Calculated properties

* N vacancy near the Si$_3$N$_4$/polar-Al$_{0.25}$Ga$_{0.75}$N interfaces, 3.9 Å into the Al0.25Ga0.75N from interface 1, the metal face, (0001), of Al0.25Ga0.75N against Si3N4, at a site bonded to 4 Ga: HSE06 (remark: one site in one model; this method missed its lab check) isotropic HFCC (69Ga) of the atom with the largest spin population, charge state 0 2039.2 MHz
* Al(111) (clean surface), intact adsorbed Zr(NMe2)4, coverage 0.91 per nm²: r2SCAN on r2SCAN+rVV10 geometries Φ (with adsorbate) 2.86 eV
* a-InGaZnO$_4$ slab with a surface OH concentration of 6.9 per nm², reaction O-H* + Sn(OMe)4 → O-Sn(OMe)3* + MeOH (first ligand exchange), 1.16 nm² cell: r2SCAN+rVV10 (remark: not checked against measurements; one patch of a glass that a learned potential made) reactant adsorption energy (negative if bound) -3.14 eV, reaction energy from separated reactants to separated products -1.94 eV, net energy change from isolated reactants to isolated products at the most favorable site examined -2.14 eV, energy of reaction with all products still adsorbed, relative to the isolated reactants -2.92 eV, E$_{des}$ of the gas-phase product 0.98 eV
* TaSi$_2$ in P6$_2$22, No. 180, Fe diffusion via vacancies, on Ta's site, paired with a vacancy of Ta: r²SCAN Q$_{Bader}$(Fe), lowest-energy state 0.14 e, magnetic moment of Fe in the lowest-energy state 1.76 μB, relaxation volume Ω$_{rel}$ of the lowest-energy state -11.4 Å³, shortest Fe-Si distance in the lowest-energy state 2.51 Å, shortest Fe-Ta distance in the lowest-energy state 3.20 Å
* Si(110) slab with H atoms on the remaining surface sites, band of the Si-H stretch of SiH bonded to three Si (2 modes per cell) beside the reacting site before the step AsH3(g) → AsH2* + H* (at two bonded surface atoms (bare Ge and bare Ge)), 1.3 nm² cell: r2SCAN+rVV10 average length of the stretching bonds 1.496 Å, Cartesian interatomic force constant along the bond 15.7 eV/Å²
* clean (010) surface of β-Ga$_2$O$_3$, surface O atom (bonded to 2 Ga, and to Mo of the adsorbate; 0.2 Å below the adsorbate-free surface's top heavy atom) beside reacted MoF6 (split into F4Mo (on Ga and O) and 2 × F (on Ga)), coverage 0.73 per nm²: r2SCAN ΔSCF on r2SCAN+rVV10 geometries (remark: its lab check passed, but had no case like this; the surface is metastable, as it has a lower form; other products may be lower; less sure, as electrons probably drifted into a level that the hole pulls down) O 1s core-level binding energy (CLBE, from the surface's pre-adsorption vacuum level, aligned to one measured peak) 537.71 eV, ΔBE(O 1s) vs. the substrate peak 1.37 eV, core-hole screening contribution to the O 1s BE shift relative to the substrate signal -0.44 eV
* quartz (SiO$_2$) in P3$_2$21, No. 154, ($\mathrm{N_{O}}$ + $\mathrm{Sn_{Si}}$) complex, in its lowest form at each charge: r²SCAN (remark: the supercell may bias an open shell's anisotropy; not checked against measurements) minimum principal component of the elastic dipole tensor for q = 0 (positive = expansive) 0.3 eV, intermediate eigenvalue of the elastic dipole tensor in charge state 0 (positive for lattice expansion) 4.1 eV, P$_1$ in the 0 charge state (elastic dipole principal values ordered P$_1$ ≥ P$_2$ ≥ P$_3$, positive for dilatation of the crystal) 7.3 eV
* gas-phase formation of GeHF$_3$ and H$_2$ from GeH$_2$F$_2$ and HF by protonolysis: ωB97X-D3(BJ) activation entropy at 298 K and 1 bar relative to the separated reactants on the singlet surface -128.4 J/(mol K), ZPE contribution to ΔH‡ relative to the separated reactants on the singlet surface -1.6 kJ/mol